DFT results

| Compound | Symmetry | System | Functional | Ionisation energy [eV] |
|---|---|---|---|---|
| V2GeO6 | C2/m | (100) surface, 6.9 Å film | HSE | 7.6 |